formula; system; functional; remark; l = 0 component of the spin population in the atom's PAW augmentation sphere [electrons]; atomic p spin population (PAW sphere) [electrons]
melt-quenched amorphous InGaZnO4 (quench rate 3 K/ps); "O atom (neighbours Ga at 1.82 Å (which has 4 O), Ga at 1.85 Å (3 O), Zn at 2.03 Å (5 O); 3.08 Å from the defect) at an O vacancy (charge +1; the missing O was bonded to 1 In, 1 Ga and 1 Zn; nearest metals Ga at 1.9 Å, In at 2.1 Å, Zn at 2.2 Å, Ga at 3.6 Å and Ga at 3.7 Å)"; HSE06 on r2SCAN geometries; "a learned potential made the glass; this form is never the stable one in HSE06"; 0.006; 0.046